Computed values

hybrid DFT (HSE06) predicts that langasite-type Sr3Al3Si2TaO14 has a computed lowest direct bandgap of 6.468 eV. DFT (PBEsol) gives CuSbOS in R3m, #160 (at 8 GPa) a computed lowest direct bandgap of 1.567 eV.